Simulation summary

Ga1 H1 P1 Rb1 [P3m1, no. 156], neutral hydrogen monovacancy, 36-atom cell | r2SCAN | average outward relaxation of the first-neighbor shell around the defect -0.098 Å | displacement d_max of the most displaced host atom 0.098 Å
La2Y3ScTe6 [P-1], neutral La vacancy, 36-atom cell | LDA | density of states N(E) averaged over approximately EF ± 0.4 eV 0.629 states/eV per atom